DFT results

Compound; Symmetry; System; Method; Result
CaZnIn4; -; (110) film, about 13 Å thick (on the ordered crystal's own axes), with Sr for the outermost Ca; DFT (PBEsol); "average nearest-neighbor distance 2.882 Å; separation of the outermost nuclei along the surface normal 12.11 Å; distance from a substituent to the closest unsubstituted atom of the slab 3.328 Å"
YFe4Sn6; -; (001) film, about 9 Å thick (on the ordered crystal's own axes), with Ge for the outermost Sn; DFT (PBEsol); "average nearest-neighbor distance 2.500 Å; separation of the outermost nuclei along the surface normal 8.755 Å; distance from a substituent to the closest unsubstituted atom of the slab 2.471 Å"
rhombohedral Au₃AgSn₃; R3̄; (0001) surface plane, 11.5 Å thick film; DFT (r2SCAN); "average nearest-neighbor distance 2.743 Å; slab thickness between the outermost nuclei 8.976 Å; shortest interatomic contact 2.714 Å"
tetragonal V₄W₃Cr; P4/mmm; (110) surface plane, 8.5 Å thick film; DFT (r2SCAN); "average nearest-neighbor distance 2.530 Å; slab thickness between the outermost nuclei 6.452 Å; shortest interatomic contact 2.393 Å"